DFT results

Crystal & Symmetry & Method & ΔE$_f$ [eV/atom] \\
\hline
rubidium manganese indium oxide (Rb$_6$MnInO$_6$) & P2$_1$, no. 4 & r2SCAN+U & -1.61 \\